formula, space group, method, result
AgGaGeSe₄, I4̄, r2SCAN+rVV10 and r2SCAN, single-crystal elastic constant C11 55.5 GPa; single-crystal elastic constant C12 24.3 GPa; single-crystal elastic constant C13 35.4 GPa; single-crystal elastic constant C33 57.4 GPa; single-crystal elastic constant C44 28.6 GPa; single-crystal elastic constant C66 25.7 GPa
GeSiS4, I-4, DFT-r2SCAN, single-crystal elastic constant C11 51.9 GPa; single-crystal elastic constant C12 -1.4 GPa; single-crystal elastic constant C13 26.7 GPa; single-crystal elastic constant C33 49.3 GPa; single-crystal elastic constant C44 31.8 GPa; single-crystal elastic constant C66 14.6 GPa
ZnGa₂Se₂S₂, C2, DFT-r2SCAN, single-crystal elastic constant C11 103 GPa; single-crystal elastic constant C12 37.5 GPa; single-crystal elastic constant C13 11.4 GPa; single-crystal elastic constant C22 74.4 GPa; single-crystal elastic constant C23 36.5 GPa; single-crystal elastic constant C33 85.5 GPa
AgMg2InSe4, I-42m, r2SCAN+rVV10 and r2SCAN, single-crystal elastic constant C11 64.4 GPa; single-crystal elastic constant C12 47.5 GPa; single-crystal elastic constant C13 46.4 GPa; single-crystal elastic constant C33 60.4 GPa; single-crystal elastic constant C44 21.1 GPa; single-crystal elastic constant C66 21.9 GPa
ZnHfN2, I-42d, DFT-r2SCAN, single-crystal elastic constant C11 186 GPa; single-crystal elastic constant C12 131 GPa; single-crystal elastic constant C13 136 GPa; single-crystal elastic constant C33 225 GPa; single-crystal elastic constant C44 75.4 GPa; single-crystal elastic constant C66 70.6 GPa
BiTeCl, P6₃mc, r2SCAN+rVV10 and r2SCAN, single-crystal elastic constant C11 54.5 GPa; single-crystal elastic constant C12 19.2 GPa; single-crystal elastic constant C13 14.2 GPa; single-crystal elastic constant C33 24.9 GPa; single-crystal elastic constant C44 10.3 GPa
Co3FeSe4, Cm, r2SCAN+U and HSE06, single-crystal elastic constant C44 21.0 GPa; single-crystal elastic constant C55 20.6 GPa; single-crystal elastic constant C66 18.3 GPa
Ag₂CdSiSeS₃, Cm, DFT-r2SCAN, single-crystal elastic constant C44 21.3 GPa; single-crystal elastic constant C55 17.3 GPa; single-crystal elastic constant C66 10.5 GPa; single-crystal elastic constant C15 0.1 GPa; single-crystal elastic constant C25 1.2 GPa; single-crystal elastic constant C35 1.4 GPa